r2SCAN+D4 gives LiI·H₂O (space group Pmma, no. 51) a density-of-states mass of the electrons of 0.54 mₑ, an electrons' least distance to the next band, among the states near their edge of 0.04 eV, an electron mass in the lightest direction of 0.36 mₑ, an electron mass in the heaviest direction of 0.62 mₑ, an electrons' distance to the next band at their edge of 0.04 eV and a density-of-states mass of the holes of 2.64 mₑ.
r2SCAN meta-GGA predicts that SrGa₂Ge₂O₈ (space group P2₁/c, no. 14) has a density-of-states mass of the electrons of 0.41 mₑ, an electron mass in the lightest direction of 0.41 mₑ, an electron mass in the heaviest direction of 0.42 mₑ, an electrons' distance to the next band at their edge of 2.11 eV, a density-of-states mass of the holes of 6.93 mₑ and a hole mass in the lightest direction of 4.50 mₑ.
r2SCAN meta-GGA predicts that Cu₆SnWSe₈ (space group F4̄3m, no. 216) has a density-of-states mass of the electrons of 0.12 mₑ, an electron mass in the lightest direction of 0.14 mₑ, an electron mass in the heaviest direction of 0.14 mₑ, an electrons' distance to the next band at their edge of 0.99 eV, a density-of-states mass of the holes of 2.61 mₑ and a hole mass in the lightest direction of 0.95 mₑ.
r2SCAN+rVV10 gives Bi2S2IBr (space group Pmm2) a density-of-states mass of the electrons of 0.90 mₑ, an electron mass in the lightest direction of 0.08 mₑ, an electron mass in the heaviest direction of 2.64 mₑ, an electrons' distance to the next band at their edge of 0.01 eV, a density-of-states mass of the holes of 1.78 mₑ and a hole mass in the lightest direction of 0.52 mₑ.
r2SCAN meta-GGA predicts that LuCuS₂ (space group Pnma, no. 62) has a density-of-states mass of the electrons of 1.62 mₑ, an electron mass in the lightest direction of 0.30 mₑ, an electron mass in the heaviest direction of 2.21 mₑ, an electrons' distance to the next band at their edge of 0.25 eV, a density-of-states mass of the holes of 1.11 mₑ and a hole mass in the lightest direction of 0.82 mₑ.
r2SCAN+rVV10 predicts that CsGeIBr₂ (space group Amm2, no. 38) has a density-of-states mass of the electrons of 0.39 mₑ, an electron mass in the lightest direction of 0.05 mₑ, an electron mass in the heaviest direction of 1.21 mₑ, an electrons' distance to the next band at their edge of 0.38 eV, a density-of-states mass of the holes of 0.13 mₑ and a hole mass in the lightest direction of 0.06 mₑ.
r2SCAN+D4 predicts that Zn₃Te₂I₂ (space group P4̄m2, no. 115) has a density-of-states mass of the electrons of 0.20 mₑ, an electrons' least distance to the next band, among the states near their edge of 0.80 eV, an electron mass in the lightest direction of 0.19 mₑ, an electron mass in the heaviest direction of 0.23 mₑ, an electrons' distance to the next band at their edge of 0.92 eV and a density-of-states mass of the holes of 2.04 mₑ.
r2SCAN meta-GGA predicts that coesite (silicon(IV) oxide) (space group C2/c, no. 15) has a density-of-states mass of the electrons of 0.48 mₑ, an electron mass in the lightest direction of 0.48 mₑ, an electron mass in the heaviest direction of 0.49 mₑ, an electrons' distance to the next band at their edge of 2.63 eV, a density-of-states mass of the holes of 4.30 mₑ and a hole mass in the lightest direction of 2.34 mₑ. Experimentally, SiO2 (amorphous) has an electron mass of 0.5 m_e (film, tunnelling effective mass, thermally grown thin oxide, Fowler-Nordheim tunnelling).
r2SCAN+rVV10 gives Zn2GaAsTe2 (space group Imm2) a density-of-states mass of the electrons of 0.10 mₑ, an electron mass in the lightest direction of 0.10 mₑ, an electron mass in the heaviest direction of 0.12 mₑ, an electrons' distance to the next band at their edge of 1.00 eV, a density-of-states mass of the holes of 0.84 mₑ and a hole mass in the lightest direction of 0.28 mₑ.
r2SCAN meta-GGA predicts that GeSb₂O₆ (space group P312, no. 149) has a density-of-states mass of the electrons of 0.42 mₑ, an electron mass in the lightest direction of 0.39 mₑ, an electron mass in the heaviest direction of 0.54 mₑ, an electrons' distance to the next band at their edge of 1.72 eV, a density-of-states mass of the holes of 0.89 mₑ and a hole mass in the lightest direction of 0.45 mₑ.
r2SCAN+rVV10 gives AgFeSe₂ (space group Pmc2₁, no. 26) a density-of-states mass of the electrons of 6.24 mₑ, an electron mass in the lightest direction of 1.41 mₑ, an electron mass in the heaviest direction of 15.83 mₑ, an electrons' distance to the next band at their edge of 0.00 eV, a density-of-states mass of the holes of 0.98 mₑ and a hole mass in the lightest direction of 0.59 mₑ.
r2SCAN meta-GGA predicts that mercuric molybdate (space group C2/c, no. 15) has a density-of-states mass of the electrons of 1.97 mₑ, an electron mass in the lightest direction of 0.38 mₑ, an electron mass in the heaviest direction of 2.72 mₑ, an electrons' distance to the next band at their edge of 0.49 eV, a density-of-states mass of the holes of 2.94 mₑ and a hole mass in the lightest direction of 0.86 mₑ.
r2SCAN+D4 predicts that Hf₂NbHS₆ (space group P6₃/mmc, no. 194) has a density-of-states mass of the electrons of 2.50 mₑ, an electrons' least distance to the next band, among the states near their edge of 0.00 eV, an electron mass in the lightest direction of 0.39 mₑ, an electrons' distance to the next band at their edge of 0.00 eV, a density-of-states mass of the holes of 1.39 mₑ and a holes' least distance to the next band, among the states near their edge of 0.00 eV.
r2SCAN meta-GGA gives PbSb2S4 (space group R-3m) a density-of-states mass of the electrons of 0.43 mₑ, an electron mass in the lightest direction of 0.19 mₑ, an electron mass in the heaviest direction of 5.08 mₑ, an electrons' distance to the next band at their edge of 0.95 eV, a density-of-states mass of the holes of 0.59 mₑ and a hole mass in the lightest direction of 0.53 mₑ.
r2SCAN meta-GGA gives RaBaSn2O6 (space group P-6m2) a density-of-states mass of the electrons of 0.27 mₑ, an electron mass in the lightest direction of 0.26 mₑ, an electron mass in the heaviest direction of 0.31 mₑ, an electrons' distance to the next band at their edge of 0.94 eV, a density-of-states mass of the holes of 3.79 mₑ and a hole mass in the lightest direction of 3.18 mₑ.
r2SCAN meta-GGA gives SrZrN₂ (space group P4/nmm, no. 129) a density-of-states mass of the electrons of 1.09 mₑ, an electron mass in the lightest direction of 0.25 mₑ, an electrons' distance to the next band at their edge of 0.93 eV, a density-of-states mass of the holes of 1.83 mₑ, a hole mass in the lightest direction of 0.48 mₑ and a hole mass in the heaviest direction of 4.86 mₑ.